With DD-PBE0 on HSE06 geometries, we obtain for an arsenic–hydrogen defect pair (As_Ga–H_i) in zinc-blende GaAs (charge 0, spin 1/2, about C3v symmetry, nucleus: As with 3 Ga at 2.43 Å, 4.06 Å from the atom with the most spin) (remark: this charge is never the stable one; rough, as it's sensitive to the k-mesh) a quadrupole coupling eQVzz/h of ⁷⁵As of -28.9 MHz.